| compound | case | functional | remark | result |
|---|---|---|---|---|
| Cl-terminated α-cristobalite SiO<sub>2</sub>(101) (4.9 Cl/nm²) | surface Si atom (bonded to 3 O and Cl; 1.9 Å below the surface's top heavy atom; one of 4 alike) | PBEsol ΔSCF on r2SCAN+rVV10 geometries | its lab check passed, but had no case like this | core-level Si 2p3/2 binding energy (from the vacuum level, calibrated to one measured line) 108.92 eV; core-level Si 2p3/2 binding-energy shift (relative to the substrate's own line) 0.15 eV |
| clean Si(100)-p(2×2) with buckled dimers | surface Si atom (bonded to 3 Si, and to Si of the adsorbate; 0.3 Å below the adsorbate-free surface's top heavy atom) beside reacted SiH3(NiPr2) (split into C6H16NSi (on Si) and H (on Si)), adsorbate coverage of 0.85 per nm² | PBEsol ΔSCF on r2SCAN+rVV10 geometries | its lab check passed, but had no case like this; other products may be lower | core-level Si 2p3/2 binding energy (from the vacuum level of the adsorbate-free surface, calibrated to one measured line) 104.55 eV; core-level Si 2p3/2 binding-energy shift (relative to the substrate's own line) 0.21 eV |
| pristine (010) facet of Pnma NiSi (smallest lattice constant b) | surface Si atom (bonded to 4 Ni and Si, and to C of the adsorbate; 0.2 Å above the adsorbate-free surface's top heavy atom; one of 3 alike) beside intact adsorbed aniline, adsorbate coverage of 0.89 per nm² | RPBE ΔSCF on r2SCAN+rVV10 geometries | its lab check passed, but had no case like this; the thin slab distorts; the surface is metastable, as it has a lower form | core-level Si 2p3/2 binding energy (from the Fermi level, calibrated to one measured line) 99.48 eV; core-level Si 2p3/2 binding-energy shift (relative to the substrate's own line) -0.20 eV |
| bare CoSi2(111), ending in a Si-Co-Si trilayer | surface Si atom (bonded to 3 Co, and to C of the adsorbate; 0.2 Å above the adsorbate-free surface's top heavy atom) beside intact adsorbed CF, coverage 0.91 per nm² | RPBE ΔSCF on r2SCAN+rVV10 geometries | its lab check passed, but had no case like this; at best metastable, as a reacted form is lower; a bond of the surface opens | core-level Si 2p3/2 binding energy (from the Fermi level, calibrated to one measured line) 99.19 eV; core-level Si 2p3/2 binding-energy shift (relative to the substrate's own line) -0.30 eV |
| a-Si<sub>3</sub>N<sub>4</sub> with 4.3 NH<sub>2</sub>/nm² and 4.3 NH/nm² | surface Si atom (bonded to 3 N, and to O of the adsorbate; 1.4 Å below the adsorbate-free surface's top heavy atom) beside intact adsorbed RuO4, adsorbate coverage of 0.86 per nm² | r2SCAN ΔSCF on r2SCAN+rVV10 geometries | its lab check passed, but had no case like this; one small patch, and a learned potential made the glass; the surface is metastable, as it has a lower form; a bond of the surface opens | core-level Si 2p3/2 binding energy (from the vacuum level of the adsorbate-free surface, calibrated to one measured line) 105.64 eV; core-level Si 2p3/2 binding-energy shift (relative to the substrate's own line) 0.41 eV; initial-state part of the Si 2p3/2 shift (relative to the substrate's own line) 0.14 eV; final-state (screening) part of the Si 2p3/2 shift (relative to the substrate's own line) 0.27 eV |